formula & space group & theory & D(E_F) [per eV per atom] \\
\hline
La6Ag2ON & No. 14 & r2SCAN+rVV10 & 0.68 \\
intermetallic FeCuAl2 & No. 123 & r2SCAN & 0.27 \\
intermetallic Co3Ni4Rh2 & No. 12 & r2SCAN & 0.83 \\
intermetallic TiRhPdZn & No. 216 & r2SCAN & 0.78 \\
intermetallic Ti3Ta4W2 & No. 2 & r2SCAN & 1.10 \\
intermetallic TiTaW14 & No. 65 & r2SCAN & 0.34 \\
ScTaRu2 & P4/mmm & r2SCAN & 0.19 \\
strontium gallium arsenide (SrGaAs) & No. 62 & r2SCAN+rVV10 & 0.048 \\
CrAu4Zn3 & R-3m & r2SCAN & 0.28 \\
magnesium palladium antimonide (MgPd15Sb4) & No. 123 & r2SCAN & 0.41 \\
Mg6Ir2Au & P-3m1 & r2SCAN & 0.40 \\
CaRh3GeSi & P-6m2 & r2SCAN & 0.30 \\